Calculated properties

Within r²SCAN, ordered In0.5Ga0.5Sb (C222) is found to have a D(E) averaged from about 0.4 eV below to about 0.4 eV above EF of 0.394 states/eV per atom.

Within TM, indium at the silicon position in Fe5Al2Si (Fmmm) (1 in 4) (remark: doubtful: it includes the strain energy of another functional's geometry) is found to have a substitutional energy of 3.5 eV.

A 2D slab of HfTi2Te6 (P-31m) (2 layers) was studied in r²SCAN+D3(BJ) (remark: doubtful), where its work function φ equals 4.9 eV.

Within HSE, Fe2Co3Ga(10-10) (P-3m1) (6.9 Å film) is found to have a work function φ of 4.1 eV.

Within HISS, CaY2Ru(110) (P4/mmm) (9.6 Å film) is found to have a D(E) averaged from about 0.2 eV below to about 0.2 eV above EF of 0.743 states/eV per atom.

Within r²SCAN, hafnium at the scandium position in LaScTiIr2 (I-4m2) (1 in 5) is found to have a substitutional energy of 0.0 eV.

Within HSE12s, a (100)-oriented film of CeCu2Si2 (about 8 Å thick, with Y for the outermost Ce) is found to have a D(E) averaged from about 0.2 eV below to about 0.2 eV above EF of 0.446 states/eV per atom.

AgCd(110) (Pm-3m) (9.4 Å film) was studied in r²SCAN, where its surface energy equals 0.8 J/m².

Titanium at the zirconium position (site 2 of 2) in SrHfZr2N4 (R3m) (1 in 8) was studied in HSE (remark: doubtful: it includes the strain energy of another functional's geometry), where its substitutional energy equals 0.7 eV.

The (100) surface of Ba2PtPd (P21/m) (17.1 Å film) was studied in r²SCAN, where its mean NN distance equals 2.981 Å, its distance between the top and bottom atomic planes of the slab equals 15.04 Å and its minimum interatomic distance equals 2.781 Å.

A 2D slab of C3NH5Br (P-1) (1 layer) was studied in HLE17, where its ionization energy equals 8.2 eV.

PtZn4Co4 (Cm) was studied in GGA-PBEsol, where its Zn–neighbour distance averaged over the 12 closest atoms equals 2.584 Å and its Co–neighbour distance averaged over the 12 closest atoms equals 2.566 Å.